Simulation summary

1. monoclinic O3W (P21/c), As at an interstitial site (As_i), at the chemical-potential limit giving the lowest formation energy, Δμ(As) = 0 eV (elemental reference): r2SCAN with HSE06 band edges (remark: a lower state may be missing; not checked against measurements) defect formation energy of the +3 charge state for E_F at the valence band edge -7.33 eV, formation energy for E_F in the middle of the band gap -2.67 eV
2. amorphous InGaZnO4 of low density (5.53 g/cm³), O atom (bonded to 1 Ga and 3 Zn at 1.87 to 2.17 Å), defect-free, quenched sample 8: r²SCAN (remark: such values missed their lab check; a learned potential made the glass) ¹⁷O quadrupole coupling constant (C_Q) 4.64 MHz, asymmetry η_Q of the quadrupole coupling tensor 0.23
3. rutile GeO2 (P42/mnm), Ru incorporated on the Ge sublattice (Ru_Ge), global-minimum configuration found for each charge state: HSE (remark: the supercell may bias an open shell's anisotropy; not checked against measurements) ε(0/-1) − E_VBM at ΔV/V = -1.5% (hydrostatic) 2.966 eV, ε(0/-1) − E_VBM at ΔV/V = +1.5% (hydrostatic) 2.872 eV, Fermi level above E_V at which the stable charge state changes between 0 and -1, with -2% biaxial strain in the (001) plane 3.018 eV, Fermi level above E_V at which the stable charge state changes between 0 and -1, with +2% biaxial strain in the (001) plane 2.852 eV, (0/-1) charge transition level above the VBM at -1% strain under uniaxial stress along [100] 2.935 eV, (0/-1) charge transition level above the VBM at +1% strain under uniaxial stress along [100] 2.912 eV
4. bare Si(100), with buckled dimers (p(2×2)), C atom (bonded to O and Mo, and to Si of the surface) of intact adsorbed Mo(CO)6, coverage 0.85 per nm²: r2SCAN ΔSCF on r2SCAN+rVV10 geometries (remark: not checked against measurements; at best metastable, as a reacted form is lower; less sure, as electrons probably drifted into a level that the hole pulls down) core-level C 1s binding-energy shift (relative to C bonded to O and Mo in gaseous hexacarbonylmolybdenum) -2.94 eV, final-state (screening) part of the C 1s shift (relative to C bonded to O and Mo in gaseous hexacarbonylmolybdenum) -2.78 eV
5. beta-Ga2O3 (C2/m), Ti on Ga's site, on the 4i site with 6 O neighbours at a mean 2.00 Å: DD-RSH-CAM (remark: less sure for a partly filled d or f shell; the host's gap may be too wide; this method missed its lab check) transition level ε(+/0) measured from the VBM 4.26 eV, transition level ε(+/0) measured down from the CBM 1.49 eV
6. O3 adsorbed on clean Ge(100)-(2×2), primitive cell, buckled dimers, coverage 0.78 × 10¹⁴ cm⁻², molecular state: ωB97M-V//r2SCAN+rVV10 (remark: the same calculation in r2SCAN+rVV10 missed its lab check; at best metastable, as a reacted form is lower in r2SCAN+rVV10) E_slab+ads − E_slab − E_ads,free -4.09 eV
7. β-CSi, Ru incorporated on the Si sublattice (Ru_Si), at the chemical-potential limit giving the lowest formation energy, Δμ(Ru) = -0.73 eV, Δμ(Si) = -0.59 eV (elemental references): r2SCAN with HSE06 band edges (remark: not checked against measurements) defect formation energy of the +2 charge state for E_F at the valence band edge 2.74 eV, defect formation energy of the +1 charge state for E_F at the valence band edge 3.10 eV, defect formation energy of the 0 charge state for E_F at the valence band edge 4.13 eV, defect formation energy of the -1 charge state for E_F at the valence band edge 6.91 eV, formation energy for E_F in the middle of the band gap 4.13 eV
8. cubic Al2Sc (Fd-3m), Sc self-interstitial (Sc_i): r²SCAN (remark: not checked against measurements; its lowest form is Sc on Al's site plus Al interstitial; a lower path may exist) activation volume for migration -9.6 Å³, Vineyard attempt frequency 23 THz, magnitude of the unstable-mode frequency at the saddle point 1.5 THz